We ran r2SCAN on r2SCAN+rVV10 geometries on the adsorbed product of the step O-H* + O-Hf(OMe)3* → (O)2Hf(OMe)2* + MeOH (earlier: Hf(OMe)4 monomer binds at O-H and loses OMe as MeOH) on HfO$_{2}$($\bar{1}$11) (monoclinic, hydroxylated, 2.3 terminal OH nm⁻² + 2.3 bridging OH nm⁻²) (surface concentration Γ = 0.76 nm⁻²) (remark: the product may have lower forms) and found that its adsorbate-induced vacuum level shift relative to the adsorbate-free surface is -0.40 eV.

When intact adsorbed TaF5 on Si(100)-(2×1):H with H–Si–Si–H dimers (surface concentration Γ = 0.85 nm⁻²) is calculated with r2SCAN on r2SCAN+rVV10 geometries, the adsorbate-induced vacuum level shift relative to the adsorbate-free surface is 0.38 eV.